First-principles data

With HSE06, we obtain for Ta3MoW2Al2 (#107) an aggregate compressional wave velocity VP of 5.011 km s⁻¹, a polycrystalline transverse sound velocity of 2.563 km s⁻¹ and a Debye temperature from elastic constants of 336.3 K.
With PBEsol, we obtain for half-Heusler TiCoAs (F-43m) an aggregate compressional wave velocity VP of 6.609 km s⁻¹, a polycrystalline transverse sound velocity of 3.699 km s⁻¹ and a Debye temperature from elastic constants of 506.8 K.
With PBEsol, we obtain for Ta4NbMo2 (#65) an aggregate compressional wave velocity VP of 4.554 km s⁻¹, a polycrystalline transverse sound velocity of 1.932 km s⁻¹ and a Debye temperature from elastic constants of 251.0 K.
With MACE-MPA-0 (machine-learned potential), we obtain for La3CSb (Pm-3m) an aggregate compressional wave velocity VP of 3.630 km s⁻¹, a polycrystalline transverse sound velocity of 1.904 km s⁻¹ and a Debye temperature from elastic constants of 211.4 K.
Calculations on CrMo2Co5 (#65) with PBEsol yield an aggregate compressional wave velocity VP of 6.935 km s⁻¹, a polycrystalline transverse sound velocity of 3.812 km s⁻¹ and a Debye temperature from elastic constants of 563.5 K.
With PBEsol, we obtain for Rh6CoPt2 (#12) an aggregate compressional wave velocity VP of 5.750 km s⁻¹, a polycrystalline transverse sound velocity of 3.204 km s⁻¹ and a Debye temperature from elastic constants of 445.4 K.
With PBEsol, we obtain for Ti2PtSiGe (#26) an aggregate compressional wave velocity VP of 5.830 km s⁻¹, a polycrystalline transverse sound velocity of 3.264 km s⁻¹ and a Debye temperature from elastic constants of 439.0 K.
Calculations on BeZn3Se4 (#215) with r2SCAN yield an aggregate compressional wave velocity VP of 4.753 km s⁻¹, a polycrystalline transverse sound velocity of 2.615 km s⁻¹ and a Debye temperature from elastic constants of 313.3 K.
With PET-MAD-S 1.6 (machine-learned potential), we obtain for Sc3Sn (#221) an aggregate compressional wave velocity VP of 4.832 km s⁻¹, a polycrystalline transverse sound velocity of 2.603 km s⁻¹ and a Debye temperature from elastic constants of 305.0 K.
Calculations on strontium indate (SrIn2O4) (#227) with MACE-MPA-0 (machine-learned potential) yield an aggregate compressional wave velocity VP of 5.140 km s⁻¹, a polycrystalline transverse sound velocity of 2.320 km s⁻¹ and a Debye temperature from elastic constants of 310.7 K.
With PBEsol, we obtain for Zr4Pt4SnGeSi2 (#6) an aggregate compressional wave velocity VP of 5.011 km s⁻¹, a polycrystalline transverse sound velocity of 2.599 km s⁻¹ and a Debye temperature from elastic constants of 322.1 K.
With PBEsol, we obtain for Mo6SbAs (#200) an aggregate compressional wave velocity VP of 6.023 km s⁻¹, a polycrystalline transverse sound velocity of 3.105 km s⁻¹ and a Debye temperature from elastic constants of 415.2 K.
With PBEsol, we obtain for Sc4Pb5Ge3 (#8) an aggregate compressional wave velocity VP of 3.552 km s⁻¹, a polycrystalline transverse sound velocity of 1.914 km s⁻¹ and a Debye temperature from elastic constants of 225.3 K.
Calculations on Hf3TiTa4Cr4 (P2/m) with PBEsol yield an aggregate compressional wave velocity VP of 4.505 km s⁻¹, a polycrystalline transverse sound velocity of 2.181 km s⁻¹ and a Debye temperature from elastic constants of 288.1 K.
With r2SCAN, we obtain for La2CuAuIn6 (Amm2) an aggregate compressional wave velocity VP of 3.633 km s⁻¹, a polycrystalline transverse sound velocity of 1.856 km s⁻¹ and a Debye temperature from elastic constants of 212.4 K.
Calculations on Cs2MnBr6 (#225) with MACE-MPA-0 (machine-learned potential) yield an aggregate compressional wave velocity VP of 1.835 km s⁻¹, a polycrystalline transverse sound velocity of 1.094 km s⁻¹ and a Debye temperature from elastic constants of 107.5 K.
Calculations on Li2BaSiSTeSe2 (#8) with r2SCAN yield an aggregate compressional wave velocity VP of 3.836 km s⁻¹, a polycrystalline transverse sound velocity of 2.117 km s⁻¹ and a Debye temperature from elastic constants of 236.2 K.
Calculations on Rb2Na2Pb4SbAs3 (#8) with r2SCAN yield an aggregate compressional wave velocity VP of 2.639 km s⁻¹, a polycrystalline transverse sound velocity of 1.492 km s⁻¹ and a Debye temperature from elastic constants of 153.8 K.
Calculations on half-Heusler NbCoGe with PBEsol yield an aggregate compressional wave velocity VP of 6.391 km s⁻¹, a polycrystalline transverse sound velocity of 3.566 km s⁻¹ and a Debye temperature from elastic constants of 479.8 K.
Calculations on rock-salt lanthanum nitride with PBEsol yield an aggregate compressional wave velocity VP of 5.624 km s⁻¹, a polycrystalline transverse sound velocity of 3.133 km s⁻¹ and a Debye temperature from elastic constants of 395.6 K. In experiments on LaN (Fm-3m), the Debye temperature is 300 K (B1, calorimetric, computed per mole of metal atoms only, low-temperature specific heat).
With PBEsol, we obtain for CaMg3La2Pt4 (C222) an aggregate compressional wave velocity VP of 3.482 km s⁻¹, a polycrystalline transverse sound velocity of 1.421 km s⁻¹ and a Debye temperature from elastic constants of 171.8 K.
With PET-OMat-S (machine-learned potential), we obtain for Ga6Al4P8SbAs (#6) an aggregate compressional wave velocity VP of 5.917 km s⁻¹, a polycrystalline transverse sound velocity of 3.437 km s⁻¹ and a Debye temperature from elastic constants of 405.6 K.
With MACE-MPA-0 (machine-learned potential), we obtain for In5GaP4Sb2 (#8) an aggregate compressional wave velocity VP of 4.204 km s⁻¹, a polycrystalline transverse sound velocity of 2.194 km s⁻¹ and a Debye temperature from elastic constants of 239.3 K.
Calculations on zinc-blende AlP (F-43m) with B3LYP+SOC yield an aggregate compressional wave velocity VP of 8.256 km s⁻¹, a polycrystalline transverse sound velocity of 4.849 km s⁻¹ and a Debye temperature from elastic constants of 580.1 K. When it is measured, the Debye temperature is 687 K (300 K).
With PBEsol, we obtain for Sc2TaV5Ru8 (#139) an aggregate compressional wave velocity VP of 6.146 km s⁻¹, a polycrystalline transverse sound velocity of 3.170 km s⁻¹ and a Debye temperature from elastic constants of 438.2 K.
With PBEsol, we obtain for Sn7Si5 (#8) an aggregate compressional wave velocity VP of 4.297 km s⁻¹, a polycrystalline transverse sound velocity of 2.369 km s⁻¹ and a Debye temperature from elastic constants of 251.7 K.
With PBEsol, we obtain for Co2NiAg (#99) an aggregate compressional wave velocity VP of 5.405 km s⁻¹, a polycrystalline transverse sound velocity of 2.787 km s⁻¹ and a Debye temperature from elastic constants of 406.1 K.
Calculations on MgAl2Nb6C3 (#8) with PBEsol (remark: doubtful: it relaxed to a cell whose proportions differ from the given one's by over 8%) yield an aggregate compressional wave velocity VP of 7.046 km s⁻¹, a polycrystalline transverse sound velocity of 4.187 km s⁻¹ and a Debye temperature from elastic constants of 563.6 K.
With PET-OMat-S (machine-learned potential), we obtain for MgIrRhAl (F-43m) an aggregate compressional wave velocity VP of 5.415 km s⁻¹, a polycrystalline transverse sound velocity of 3.059 km s⁻¹ and a Debye temperature from elastic constants of 418.2 K.
With PBEsol, we obtain for BaSrIn2P2 (#74) an aggregate compressional wave velocity VP of 3.699 km s⁻¹, a polycrystalline transverse sound velocity of 2.126 km s⁻¹ and a Debye temperature from elastic constants of 227.1 K.
Calculations on ScFe2GeC (#63) with r2SCAN yield an aggregate compressional wave velocity VP of 6.433 km s⁻¹, a polycrystalline transverse sound velocity of 3.348 km s⁻¹ and a Debye temperature from elastic constants of 477.5 K.
Calculations on spinel cadmium aluminate with r2SCAN yield an aggregate compressional wave velocity VP of 7.478 km s⁻¹, a polycrystalline transverse sound velocity of 3.707 km s⁻¹ and a Debye temperature from elastic constants of 565.8 K.